DFT results

Within PBEsol, TaRh6Al5 (space group Cmmm) is found to have a computed band gap Eg of 0.00 eV.
Within PBEsol, Ba5Bi4 (space group Cmce) (at 0.5 gigapascals) is found to have a V/N of 41.0 Å^3/atom.
Within PET-OMat-S (machine-learned potential), Rb2KAg3Sb2 (space group R-3m) is found to have a bulk modulus K of 16 GPa.
Cr3Ir (space group Pm-3m) was studied in r²SCAN, where its ρ equals 11.83 g/cm³, its mean NN distance equals 2.585 Å, its cell length a equals 3.656 Å and its average distance from the Cr site to its 12 nearest neighbors equals 2.585 Å.
Within r²SCAN, CdZnTiSe4 (space group I-4) is found to have a V/N of 26.8 Å^3/atom.
Within HSE06, C4H7BrINTe2 (space group Cc) is found to have a V/N of 18.5 Å^3/atom.
Within PBEsol, SiC (space group P3m1) (+1% uniaxial strain along [1-100]) is found to have a directional harmonic mean hole mass ⟨1/mh*⟩⁻¹ of 0.656 m_e, a median of the energy distribution of optical transitions of 7.138 eV, a strain energy per atom of 1.467 meV per atom and a uniaxial normal stress (compression negative) of 4.598 GPa. Measurements on SiC (6H, P63mc) find a hole mass of 1 m_e (p-type, Hall measurements).
RuIn2 (space group P4/mmm) was studied in SCAN+rVV10, where its V/N equals 20.7 Å^3/atom.